Si–O bond cleavage by H2O in the zirconium silicate cluster SiF3-OZr(OH)3 in aqueous solution, model with 3 extra explicit waters, reacting associatively in pure water
functional: LC-ωPBE-D3(BJ)/SMD//B3LYP-D4
remark: this method missed its lab check; the metal has fewer neighbors than in many solids, so may react far more easily than its film; the metal may hold too few waters; forms with a further bridge, which can be much lower, were left out
effective activation Gibbs energy at 25 °C (maximum rise above the lowest preceding minimum, reactants included): 46.9 kJ mol⁻¹
log10 k (Eyring, per bond, k in s⁻¹, 25 °C, pure water): 4.6

a-InZnO (In:Zn = 1:3), In atom (bonded to 4 O and 1 H; to 5 O without the defect; 2.02 Å from the defect) at an O vacancy holding one H (charge +1; as H on metal; the missing O was bonded to 1 In and 3 Zn; nearest metals Zn at 1.8 Å, In at 2.1 Å, Zn at 2.5 Å, Zn at 2.6 Å and Zn at 2.9 Å)
functional: r2SCAN
remark: not checked against measurements; a learned potential made the glass; without the cell's charged background, about 0.2 eV higher per unit of positive charge; with the core hole its sign may differ
In 1s binding energy shift in the initial-state approximation, relative to the In mean in the pristine film: 0.12 eV
initial-state In 1s core-level binding energy shift relative to the same atom in the defect-free structure: 0.45 eV

ordered Ga0.5Al0.5Sb (space group #115), N_i, ordered phase of the alloy
functional: r2SCAN+rVV10 with HSE06 band edges
remark: a lower state may be missing; spin-orbit coupling matters here, and is left out; a charge may not be stable
transition level ε(1+/0) measured from the VBM: 0.08 eV
transition level ε(1+/0) measured down from the CBM: 1.01 eV

single Zr atom adsorbed at an A-type, square-microfaceted step of Re(0001)
functional: r2SCAN+rVV10
energy at the lower step edge relative to the terrace: -1.156 eV

dissociation of adsorbed IrH(CO)4 into adsorbed Ir(CO)4 and H on CO-precovered Ir(111) (5.8 CO per nm²), supercell area of 1.03 nm²
functional: r2SCAN+rVV10//rev-vdW-DF2
remark: the same calculation in rev-vdW-DF2 missed its lab check on clean surfaces' barriers; the layer rearranges into a higher form than its reference, and a lower one may exist; only an estimate, as no saddle converged; the clean surface's value is doubtful
transition-state destabilization relative to the clean surface, both energies referenced to the gas (positive = less stable): 1.00 eV

F on O's site in amorphous In-Ga oxide (In:Ga = 1:1), at an O site originally bonded to In at 2.05 Å, In at 2.06 Å, In at 2.09 Å
functional: HSE06 (relaxed in HSE06)
remark: a learned potential made the glass; not checked against measurements; one site in one model
Fermi level, counted upwards from the conduction band minimum, at which the ion takes two electrons and parts into a neutral O vacancy and a distant ion (charge +1): 0.34 eV

Bi3SbTe6 (space group #166), Mo_i, ordered phase of the alloy
functional: DD-RSH-CAM
remark: a lower state may be missing; a further charge may be stable; this method missed its lab check
maximum stable charge state, q_max: 3 e
minimum stable charge state: 0.00 e

OH-terminated α-cristobalite SiO2(101), 4.9 single SiOH/nm², reaction O-BMe2* + O3 → O-BMe(OOOMe)* (oxidant's insertion; following O-H* + BMe3 → O-BMe2* + CH4; the grafted B is bonded to one O of the surface), 1.63 nm² supercell
functional: HSE06-D3(BJ)//r2SCAN+rVV10
remark: not checked against measurements
adsorption energy before reaction, E(adsorbed) − E(separated): -0.19 eV
energy change from the separated reactants to the product, at the best site located: -3.46 eV

isolated Mo atom dissolved in bond-switching-generated amorphous SiO2 of standard density, E_F = (E_VBM + E_CBM)/2
functional: DD-PBE0 on r2SCAN geometries
remark: not checked against measurements; the glass is a bond-switching model
thermodynamically stable charge state: 1 e

gaseous Bi(NMe2)2, name: bis(dimethylamido)bismuth
functional: binary-encounter-Bethe (BEB) theory on Hartree-Fock orbitals with an ωB97M-V threshold
remark: this method missed its lab check
maximum total electron ionization cross section σ_max: 20.4 Å²

lone In adatom on the H-terminated 4H-SiC(0001) surface, one H per top-layer Si
functional: transition-state theory on rev-vdW-DF2 with r2SCAN+rVV10's prefactor
remark: the same calculation in r2SCAN+rVV10 missed its lab check on barriers; only a scale, as the barrier is under 3 kT
surface-diffusion hop rate per path, lowest-barrier direction, 25 °C: 3.6e+11 s⁻¹
surface-diffusion hop rate per path, lowest-barrier direction, 100 °C: 4.1e+11 s⁻¹
surface-diffusion hop rate per path, lowest-barrier direction, 250 °C: 4.8e+11 s⁻¹
surface-diffusion hop rate per path, lowest-barrier direction, 400 °C: 5.3e+11 s⁻¹

(010)-oriented β-Ga2O3 with a hydroxylated surface, 5.8 terminal and 5.8 bridge-bonded OH per nm², reaction OH* + EtOH → OEt* + H2O (surface group's replacement), 1.37 nm² supercell
functional: transition-state theory on r2SCAN+rVV10
remark: not checked against measurements; the barrier may be largely the molecule's release from another site; the products lie above the transition state
log10(rate/s⁻¹) per free site from the gas at 1 Torr, 200 °C: 4.9
log10(rate/s⁻¹) per free site from the gas at 1 Torr, 300 °C: 4.2
log10(rate/s⁻¹) per free site from the gas at 1 Torr, 400 °C: 3.7
log10 k_ads→TS (k in s⁻¹) at 100 °C: 4.3
log10 k_ads→TS (k in s⁻¹) at 200 °C: 6.1
log10 k_ads→TS (k in s⁻¹) at 300 °C: 7.3